First-principles data

| formula | space group | case | theory | result |
|---|---|---|---|---|
| WS2 | P63/mmc | 2H polytype, in shear on (0001) along [1-100], other stresses relaxed | optB88-vdW | true shear stress (at 1.4% shear strain) 0.19 GPa; true shear stress (at 2.4% shear strain) 0.32 GPa; true shear stress (at 3% shear strain) 0.36 GPa; true shear stress (at 3.5% shear strain) 0.42 GPa; true shear stress (at 4.4% shear strain) 0.46 GPa; true shear stress (at 5.2% shear strain) 0.49 GPa |
| niobium metal | Im-3m, #229 | sheared along [001] on (110), cell otherwise free to relax | r2SCAN meta-GGA | true shear stress (at 1.4% shear strain) 0.13 GPa; true shear stress (at 2.4% shear strain) 0.17 GPa |